First-principles data

Calculations on [Bi(NO3)2(H2O)4]⁺ in aqueous solution (distorted dodecahedral, singlet, ligand bound by 4 O; ligand, in any protonation state: nitrate) with B3LYP-D4/C-PCM with no outer waters yield a shortest bond length d(Bi–O) between the Bi centre and the ligand of 2.561 Å, a longest Bi–O(ligand) bond length of 2.577 Å, a minimum Bi–O(H2O) bond distance of 2.468 Å and a d_max(Bi–OH2) of 2.481 Å.